Calculated properties

formula & case & method & remark & result \\
\hline
layer of adsorbed CH3C on Mo/Si-terminated tetragonal MoSi2(110) & simulation cell of 1.25 nm² in the surface plane & RPBE//rev-vdW-DF2 & not checked against measurements; the surface itself rearranges; at best metastable in rev-vdW-DF2; a forced packing, past saturation & mean formation energy per adsorbate (11.2 per nm², against CH4(g) and H2(g)) 3.69 eV \\
Al(CH3) overlayer on Mo(321) & simulation cell of 1.11 nm² in the surface plane & r²SCAN+rVV10//rev-vdW-DF2 & not checked against measurements & mean formation energy per adsorbate (10.8 per nm², against Al(s), CH4(g) and H2(g)) -0.71 eV; mean formation energy per adsorbate (11.7 per nm², against Al(s), CH4(g) and H2(g)) -0.56 eV; mean formation energy per adsorbate (12.6 per nm², against Al(s), CH4(g) and H2(g)) -0.40 eV \\
layer of atomic bromine adsorbed on silicon-terminated C49-TiSi2(021) (cell axes ordered a < c < b) & simulation cell of 1.36 nm² in the surface plane & RPBE//rev-vdW-DF2 & not checked against measurements; the surface itself rearranges; may be far too high, as forms that rebuild the surface were set aside & mean formation energy per adsorbate (10.3 per nm², against Br2(g)) -0.96 eV \\